Computed values

* Hf3N8Si3 (R3, No. 146): SevenNet-l3i5 (machine-learned potential) GH 68.89 GPa, aggregate Young's modulus Y (VRH) 180.2 GPa, elastic modulus C11 239.2 GPa, elastic modulus C12 105.0 GPa, elastic modulus C13 94.12 GPa, elastic modulus C33 363.5 GPa
* α-cesium chloride: GGA-PBE GH 9.46 GPa, aggregate Young's modulus Y (VRH) 24.66 GPa, elastic modulus C11 40.10 GPa, elastic modulus C12 11.28 GPa, elastic modulus C44 7.09 GPa [experiment: shear modulus = 9.91 GPa (CsCl structure, polycrystal, 298 K, Voigt-Reuss-Hill average of single-crystal constants, from single-crystal elastic constants), Young's modulus = 25 GPa, C11 = 36.44 GPa (single crystal, 298 K), C12 = 9.2 GPa (cesium chloride), C44 = 8.07 GPa]
* ordered Mg0.2Zn0.8O (Cm, No. 8): SevenNet-l3i5 (machine-learned potential) GH 40.36 GPa, aggregate Young's modulus Y (VRH) 109.7 GPa
* 3R-MoSSe: GFN1-xTB (tight binding) (remark: doubtful: it relaxed to a cell whose proportions differ from the given one's by over 8%) GH 28.34 GPa, aggregate Young's modulus Y (VRH) 71.55 GPa, elastic modulus C11 140.2 GPa, elastic modulus C12 35.53 GPa, elastic modulus C13 10.92 GPa